Calculated properties

Task: estimate the mTASK result for Co4Ni3Pt3Cu2 (space group I4/mmm).
Answer: density of states within about 0.4 eV of the Fermi level 0.714 states/eV per atom, spin polarisation near the Fermi level -66.19 % and largest spin moment on one atom 2.231 μB

Task: estimate the hybrid DFT (HSE06) result for ZrSc2Pt3Pd3In3 (space group Imm2) (+2% biaxial strain in the (100) plane, other dimensions held).
Answer: density of states within about 0.4 eV of the Fermi level 0.415 states/eV per atom, energy relative to the unstrained cell 13.75 meV/atom and mean in-plane stress, positive in tension 5.895 GPa